DFT results

## Si on Ru's site in amorphous Ru80P20, mean over sites
PBEsol on r2SCAN geometries results
remark: not checked against measurements; a learned potential made the glass
substitution energy with bulk Si and bulk Ru as reference states: -1.26 eV

## layered hexagonal (held flat) GaN with Be on 16.7% of the cation sites and Hf on 16.7% of the cation sites, stress-free, one quasi-random Ga32Be8Hf8N48 cell
r2SCAN results
remark: not checked against measurements
energy referenced to the wurtzite polymorph: 297.9 meV per formula unit

## hydroxylated monoclinic ZrO2(-111), with 4.5 bridging OH per nm², surface Zr atom (bonded to 6 O, and to O of the adsorbate; 1.2 Å below the adsorbate-free surface's top heavy atom) beside intact adsorbed SiMe3(OMe), coverage 0.75 per nm²
PBEsol ΔSCF on r2SCAN+rVV10 geometries results
remark: its lab check passed, but had no case like this; a bond of the surface opens; less sure for a transition metal in a compound
E<sub>B</sub>(Zr 3d5/2) − E<sub>B</sub>(substrate Zr 3d5/2): 0.32 eV

## amorphous In-Zn-O with In:Zn = 1:1, O atom (bonded to 3 In; 3.10 Å from the defect) at an O vacancy holding one H (charge -1; as H on metal; the missing O was bonded to 1 In and 3 Zn; nearest metals Zn at 2.2 Å, Zn at 2.2 Å, Zn at 2.2 Å, In at 2.3 Å and Zn at 2.7 Å)
r2SCAN results
remark: not checked against measurements; a learned potential made the glass; it may ionize in a larger cell; metals trap two of the electrons, and in HSE06 such forms are almost never as stable as charge +1; without the cell's charged background, about 0.2 eV higher per unit of positive charge; with the core hole its sign may differ
ΔE<sub>B</sub>(O 1s, initial state) with respect to the pristine-film O average: -0.37 eV
initial-state O 1s core-level binding energy shift relative to the same atom in the defect-free structure: 0.09 eV

## H-free a-SiO_xC_y with 9 at.% C (cell composition Si<sub>42</sub>C<sub>10</sub>O<sub>64</sub>), reaction Si-C + HBr → Si-Br + H-C of one molecule with one Si-C bond, reacted structure, one 1.89 Å bond chosen as representative, attacked Si (2 O, 2 C), leaving C (4 Si, at 82°, 112° and 120° to the bond)
r2SCAN+rVV10 results
remark: the glass is a bond-switching model
r(Si_attacked–C_leaving): 2.97 Å
Si–Br distance (attacked atom to the molecule's Br): 2.29 Å
distance between the attacking molecule's bromine and the transferring hydrogen: 2.85 Å
distance d(C–H) between the leaving and transferred atoms: 1.10 Å

## amorphous indium gallium zinc oxide with an atomic ratio of In:Ga:Zn = 3:1:2, In atom (neighbours O at 2.12, 2.12, 2.15 and 2.29 Å; H at 2.05 Å; nearest metal Zn at 3.21 Å; 2.05 Å from the defect) at an O vacancy with one H 2.2 Å away (charge 0; as H on metal; the missing O was bonded to 2 In and 1 Ga; the metals nearest to the vacant site are Ga at 1.7 Å, In at 2.0 Å, In at 2.4 Å, Ga at 3.4 Å and Zn at 3.5 Å)
HSE06 on r2SCAN geometries results
remark: not checked against measurements; a learned potential made the glass; this method's Ga and In couplings were 30 to 70% too small in two measured radicals; the isotropic part lacks core polarization; this form is never the stable one in HSE06
¹¹⁵In isotropic hyperfine coupling constant: 271 MHz
principal value of A(¹¹⁵In) with the smallest magnitude: 245 MHz
principal ¹¹⁵In hyperfine coupling constant of intermediate magnitude: 250 MHz
¹¹⁵In A-tensor principal value (largest by absolute value): 320 MHz

## amorphous In-Zn-O with In:Zn = 1:2, Zn atom (bonded to 4 O; to 5 O without the defect; 2.35 Å from the defect) at interstitial H (charge +1; as a hydroxyl; nearest metals Zn at 2.3 Å, In at 2.5 Å, In at 2.6 Å, In at 2.8 Å and In at 2.9 Å)
HSE06 on r2SCAN geometries results
remark: such values missed their lab check; a learned potential made the glass
⁶⁷Zn C_Q: 19.1 MHz

## t-ZrO<sub>2</sub> (101) slab in vacuum (P42/nmc, 6 cation layers), indexed on a 3.6 × 3.6 × 5.2 Å cell, bare, doped with 1 Nb for Zr and 1 N for O per 45 Å² cell, dopants in the middle layers
one-shot HSE06 on r2SCAN+rVV10 orbitals and geometries results
remark: not checked against measurements; the k-mesh can miss a band edge
ionization energy of the surface with the higher vacuum level: 7.85 eV
IP (surface with the lower vacuum level): 7.79 eV
electron affinity referenced to the higher of the slab's two vacuum levels: 2.94 eV
electron affinity E<sub>ea</sub> of the termination with the lower vacuum energy: 2.87 eV
calculated band-gap energy (counting any surface states): 4.91 eV

## initially bare Si(100), with buckled dimers (p(2×2)), after adding 13.5 F per nm², one impact of a neutral 25 eV He atom, incident along the normal, on a line that passes 0.72 Å from F 1.0 Å above the top and 1.81 Å from Si 0.2 Å below the top, slab at 0 K, depths below the host's highest atom, negative above it
r2SCAN molecular dynamics results
remark: one trajectory, not a mean
projectile kinetic energy E<sub>k</sub> at time 77.1 fs: 6.69 eV

## HCOOH* dissociation into HCO* and OH* on Ir(111) with 2.9 preadsorbed PF<sub>3</sub> per nm², 1.03 nm² surface supercell
RPBE//rev-vdW-DF2 results
remark: any barrier to entering the layer is left out
transition-state energy relative to the gas-phase reactant: 0.80 eV

## V_O–2H complex near the o-HfO<sub>2</sub>(100)/a-SiO<sub>2</sub> interface, d = 0.7 Å from interface 1, in the o-HfO<sub>2</sub> region
r2SCAN results
remark: one site in one model; a lower state of another sort isn't counted; the passivant doesn't stay bonded at the defect; its depth differs with its charge; not checked against measurements
binding energy (positive if bound) relative to 2 separate atoms of interstitial H 6.1 Å into the orthorhombic HfO2 (Fermi level at the VBM of orthorhombic HfO2): 0.17 eV

## 4H-carborundum, H-P pair (H<sub>i</sub>–P<sub>C</sub>), at a hexagonal (h) C lattice site, total spin moment 0 μB in the +2 charge state and 1 μB in the +1 charge state, a metastable rather than ground state in the +2 charge state
DD-r2SCAN results
remark: one charge is never the lowest (negative U); the pair isn't bound at some charges; one vibration describes it poorly; from an extrapolated curve; such barriers missed their lab check, and real ones can be far lower
classical barrier to electron trapping by the defect in charge state +2, from configuration-coordinate curves: 0.00 eV
electron capture barrier from Marcus theory (initial charge state +2): 0.00 eV
activation barrier for capture of a hole at charge +1, Marcus model: 0.00 eV

## a single Sb adatom on bare InAs(110)
transition-state theory on rev-vdW-DF2 with r2SCAN+rVV10's prefactor results
remark: the same calculation in r2SCAN+rVV10 missed its lab check on barriers
single-path hopping rate in the second most favourable direction at 25 °C: 4.9e-06 s⁻¹
single-path hopping rate in the second most favourable direction at 100 °C: 0.018 s⁻¹
single-path hopping rate in the second most favourable direction at 250 °C: 220 s⁻¹
single-path hopping rate in the second most favourable direction at 400 °C: 39000 s⁻¹

## alpha-aluminium oxide [R-3c], Si-Ga pair (Si<sub>Al</sub>–Ga<sub>Al</sub>), charge 0, spin 1/2, about C3 symmetry, nucleus: O with 4 Al at 1.82 to 2.02 Å, 4.17 Å from the atom with the most spin, mean of 3 alike
PBEsol on HSE06 geometries results
remark: this charge is never the stable one
isotropic hyperfine parameter a for ¹⁷O: -12.9 MHz
anisotropic part b of the ¹⁷O hyperfine interaction (A∥ = a<sub>iso</sub> + 2b): -0.71 MHz
net unpaired spin inside the atomic Voronoi polyhedron: 0.006 electrons

## bare CoSi2(111), ending in a Si-Co-Si trilayer, I atom (bonded to Ti, and to Si of the surface) of intact adsorbed TiI4, coverage 0.91 per nm²
r2SCAN ΔSCF on r2SCAN+rVV10 geometries results
remark: its lab check passed, but had no case like this; partly dissociated, with a bond stretched by over 18%; at best metastable, as a reacted form is lower
BE(I 3d5/2) relative to the Fermi edge with single-line experimental calibration: 619.38 eV

## V_S–H pair near the amorphous SiO<sub>2</sub>/1L MoS<sub>2</sub> heterointerface, 1.5 Å from interface 1 in monolayer MoS<sub>2</sub>
TASK results
remark: one site in one model; shallow levels aren't counted
thermodynamically stable charge state for a Fermi energy at the VBM of single-layer MoS<sub>2</sub>: 1 e
energetically favored charge state for a Fermi energy at the bottom of the conduction band of single-layer MoS<sub>2</sub>: -1 e